DFT results

amorphous SiO2 with 2.1 OSiMe3 and 2.1 OH groups per nm², one impact of a neutral 50 eV Ar atom, normally incident, aimed 1.65 Å from H at height 1.5 Å and 0.92 Å from O at depth 1.2 Å, substrate temperature 0 K, depths relative to the highest substrate atom, negative above it by r2SCAN molecular dynamics (remark: the total energy wasn't well conserved; one trajectory, not a mean; a learned potential made the glass) → gain in potential energy (at 434.7 fs) 15.53 eV
rearranged amorphous Si3N4 with NH2 and NH groups, one impact of a neutral 50 eV Ar atom, impact at θi = 75°, aimed 0.93 Å off H lying 0.8 Å below the top and 1.55 Å off N lying 1.4 Å below the top, slab held at 0 K, depths counted downward from the highest host atom, negative above it by r2SCAN molecular dynamics (remark: one trajectory, not a mean; a learned potential made the glass) → gain in potential energy (at 176.7 fs) 3.67 eV
Cl-for-OH exchanged (5.4 nm⁻²) reconstructed amorphous Al2O3 with OH, recoil ejection of AlCl from the surface, kick along the outward normal to the group fragment of 1 Al and 1 Cl as a whole with ligands that it shared with its neighbours, which has 3 Al-O and 1 Cl-Al bonds to the surface and whose Al lies 3.80 Å below the highest atom, 1.11 nm² cell at 0 K, one trajectory after a recoil of 28.84 eV by r2SCAN molecular dynamics (remark: a learned potential made the glass) → gain in potential energy (at 47.98 fs) 13.34 eV, gain in potential energy (at 56.17 fs) 14.03 eV, gain in potential energy (at 64.92 fs) 14.67 eV, gain in potential energy (at 73.92 fs) 14.90 eV, gain in potential energy (at 84.36 fs) 15.09 eV, gain in potential energy (at 94.08 fs) 15.17 eV
(100) silicon substrate, originally bare with buckled dimers in a p(2×2) pattern, that has taken up 1.7 × 10¹⁴ HBr/cm², recoil ejection of H from the surface, single trajectory, H bonded to 1 surface Si atom and 0.64 Å lower than the highest atom, given 3.7 eV of kinetic energy along the outward normal, 1.18 nm² supercell, T = 0 K by r2SCAN molecular dynamics → gain in potential energy (at 2.14 fs) 1.11 eV, gain in potential energy (at 4.96 fs) 2.51 eV, gain in potential energy (at 9.24 fs) 3.13 eV, gain in potential energy (at 15.34 fs) 3.38 eV
surface of amorphous HfO2, initially bare, where 2.5 O per nm² are each replaced by 2 Cl, recoil ejection of HfCl4 from the surface, 12.88 eV recoil along the outward surface normal applied to HfCl4 as a unit, bridging ligands included, 2 Hf-O and 4 Cl-Hf surface bonds, Hf 2.38 Å beneath the topmost atom, 1.19 nm² supercell, T = 0 K, single MD trajectory by r2SCAN molecular dynamics (remark: may be off, as the trajectory didn't conserve energy well; a learned potential made the glass) → gain in potential energy (at 20.04 fs) 2.16 eV, gain in potential energy (at 41.04 fs) 4.63 eV, gain in potential energy (at 71.04 fs) 7.10 eV, gain in potential energy (at 107.04 fs) 8.56 eV, gain in potential energy (at 155.04 fs) 10.06 eV, gain in potential energy (at 215.04 fs) 9.51 eV
clean Mo(110), one impact of a neutral 50 eV Ar atom, incidence angle 75° from the surface normal, impact parameters 1.83 and 1.43 Å to two top-layer Mo atoms, slab at 0 K, depth measured from the topmost host atom, positive inward by r2SCAN molecular dynamics (remark: one trajectory, not a mean) → gain in potential energy (at 0.8 fs) -0.03 eV, gain in potential energy (at 5 fs) -0.03 eV, gain in potential energy (at 9.2 fs) -0.03 eV, gain in potential energy (at 13.4 fs) -0.02 eV, gain in potential energy (at 17.6 fs) -0.01 eV, gain in potential energy (at 21.8 fs) -0.01 eV